an O vacancy near the interface of amorphous Al2O3 on β-Ga2O3(-201), 1.0 Å into the amorphous Al2O3 from interface 2; HISS (remark: one site in one model; one charge is only metastable; a lower structure may be missing; the same calculation in HSE06 missed its lab check); thermodynamic transition level ε(+2/+1) relative to the β-Ga2O3 VBM 6.01 eV; thermodynamic transition level ε(+2/0) relative to the β-Ga2O3 VBM 5.39 eV
penetration of atomic fluorine into the silicon-terminated (10-12) surface of TaSi2, 5 F adatoms per cell (4.9 per nm²), the least tightly bound one going from its lowest-energy adsorbed state to its lowest-energy absorbed state up to 2.15 Å deep, the rest staying on the surface; BEEF-vdW + harmonic transition-state theory on rescaled rev-vdW-DF2 geometries and vibrations (remark: not checked against measurements); base-10 logarithm of the rate constant in s⁻¹ at 200 °C -29.3; base-10 logarithm of the rate constant in s⁻¹ at 300 °C -22.1; base-10 logarithm of the rate constant in s⁻¹ at 400 °C -17.0
In-Ga-Zn oxide (amorphous, 1:4:1 metal atomic ratio), Ga atom (bonded to 4 O; 2.93 Å from the defect) at an O vacancy holding two H (charge +2; as one H on metal and a hydroxyl; the missing O was bonded to 2 Ga and 1 Zn; nearest metals Ga at 1.9 Å, Ga at 2.2 Å, Zn at 2.6 Å, Ga at 3.0 Å and Ga at 3.6 Å); LAK on r2SCAN geometries (remark: such values missed their lab check; a learned potential made the glass); ⁷¹Ga C_Q 20.7 MHz
hafnium silicate in I4_1/amd, nitrogen–titanium defect pair (N_O–Ti_Hf), charge +1, atom: Ti with 7 O at 1.93 to 2.47 Å and 1 N at 2.16 Å, part of the defect; r²SCAN; net Bader charge on Ti in the ground state 2.32 e